formula; space group; case; method; remark; result
AuCu; Pm-3m, No. 221; ε_biax = +1.2% in the (001) plane; SG4; -; "electronic density of states near the Fermi level (within about 0.2 eV) 0.302 states/eV per atom; mean Fermi velocity ⟨vF⟩ 10.78 10⁵ m/s; mean biaxial stress (tension positive) -0.324 GPa"
CoGaGe; P4/nmm, No. 129; ε_biax = +2.4% in the (001) plane; GGA-PBEsol; -; "electronic density of states near the Fermi level (within about 0.2 eV) 0.425 states/eV per atom; spin polarisation in the vicinity of the Fermi level 7.28 %; largest on-site spin moment 0.571 μB; magnetocrystalline anisotropy energy (MAE, easy axis positive) 0.026 meV/atom; magnetocrystalline anisotropy energy density (positive for an easy axis) 0.291 MJ/m³; orbital magnetic moment of the most magnetic element 0.032 μB"
Sr2Mg5Si3; P4mm, No. 99; -; GGA-PBEsol; -; electronic density of states near the Fermi level (within about 0.2 eV) 0.287 states/eV per atom
Ir7Ni2; P-31m, No. 162; -; r²SCAN+rVV10; -; electronic density of states near the Fermi level (within about 0.2 eV) 1.155 states/eV per atom
Ti3Pd5; P4/mmm, No. 123; under 5 GPa; GGA-PBEsol; -; electronic density of states near the Fermi level (within about 0.2 eV) 0.651 states/eV per atom
KTlZn2Bi2; P-3m1, No. 164; -; GGA-PBEsol; -; electronic density of states near the Fermi level (within about 0.2 eV) 0.082 states/eV per atom
Ti4RuCu3; Pmm2, No. 25; -; MGGAC; -; electronic density of states near the Fermi level (within about 0.2 eV) 0.732 states/eV per atom
MgGe2; P6/mmm; -; HSE06; doubtful: it relaxed to a cell whose proportions differ from the given one's by over 8%; "electronic density of states near the Fermi level (within about 0.2 eV) 0.345 states/eV per atom; mean Fermi velocity ⟨vF⟩ 13.14 10⁵ m/s; total energy with respect to the R-3m structure 142.7 meV/atom"
Ca2Ru2Zn; Immm, No. 71; -; optB88-vdW; -; electronic density of states near the Fermi level (within about 0.2 eV) 0.390 states/eV per atom
W2RuPt2Si4; P3m1, No. 156; -; r²SCAN; -; "electronic density of states near the Fermi level (within about 0.2 eV) 0.383 states/eV per atom; VRH shear modulus G 38.58 GPa; VRH Young's modulus 108.6 GPa; elastic stiffness constant C11 274.2 GPa; elastic stiffness constant C12 169.5 GPa; elastic stiffness constant C13 147.9 GPa"
ScHf5; Cm, No. 8; under 1 GPa; GGA-PBEsol; -; electronic density of states near the Fermi level (within about 0.2 eV) 0.674 states/eV per atom
Ti8Ge; I4/mmm, No. 139; uniaxial strain ε = +2% along [110]; GGA-PBEsol; -; "electronic density of states near the Fermi level (within about 0.2 eV) 1.228 states/eV per atom; strain-induced change in total energy 1.821 meV/atom; applied uniaxial stress (σ > 0 for tension) 1.737 GPa"
TiMo4Al; C2/m; -; r²SCAN-L; -; electronic density of states near the Fermi level (within about 0.2 eV) 0.815 states/eV per atom
tellurium; Pm-3m, No. 221; under 1.5 GPa; GGA-PBEsol; -; "electronic density of states near the Fermi level (within about 0.2 eV) 0.528 states/eV per atom; mean Fermi velocity ⟨vF⟩ 16.56 10⁵ m/s"
MnCoLiAu6; Cm; -; r²SCAN; -; "electronic density of states near the Fermi level (within about 0.2 eV) 0.329 states/eV per atom; spin polarisation in the vicinity of the Fermi level -21.78 %; largest on-site spin moment 4.351 μB"
B27-titanium monoboride; -; uniaxial strain ε = +1.5% along [100]; HSE06; -; "electronic density of states near the Fermi level (within about 0.2 eV) 0.336 states/eV per atom; strain-induced change in total energy 3.199 meV/atom; applied uniaxial stress (σ > 0 for tension) 6.447 GPa"
TiNb4C4; I4/m, No. 87; uniaxial strain ε = +1% along [110]; optB86b-vdW; -; electronic density of states near the Fermi level (within about 0.2 eV) 0.485 states/eV per atom
CrAu4Mg3; I4/mmm, No. 139; -; BEEF-vdW; not the ground state; "electronic density of states near the Fermi level (within about 0.2 eV) 0.401 states/eV per atom; spin polarisation in the vicinity of the Fermi level 12.30 %; largest on-site spin moment 3.778 μB"
WRu2Co; Pmm2; on the lattice of NbRu2Co; LDA; -; electronic density of states near the Fermi level (within about 0.2 eV) 0.881 states/eV per atom
TiPd3; Pmmn, No. 59; +3% biaxial strain parallel to (001), zero out-of-plane strain; r²SCAN; doubtful: the average over energy may be far from the value at the Fermi level itself, and can even change the other way; electronic density of states near the Fermi level (within about 0.2 eV) 0.538 states/eV per atom
FeIn4; Im-3m, No. 229; -; HSE06; doubtful; "electronic density of states near the Fermi level (within about 0.2 eV) 0.444 states/eV per atom; VRH shear modulus G 27.21 GPa; VRH Young's modulus 69.15 GPa; elastic stiffness constant C11 89.26 GPa; elastic stiffness constant C12 30.76 GPa; elastic stiffness constant C44 25.93 GPa"
NbAu5; Cmmm, No. 65; -; GGA-PBEsol; -; electronic density of states near the Fermi level (within about 0.2 eV) 0.873 states/eV per atom
Nb3Ru4In; R-3m, No. 166; ε_biax = -0.75% in the (0001) plane; rMS-RPBEl; -; electronic density of states near the Fermi level (within about 0.2 eV) 1.017 states/eV per atom
Ir5Au; Cmmm, No. 65; -; MGGAC; -; electronic density of states near the Fermi level (within about 0.2 eV) 1.238 states/eV per atom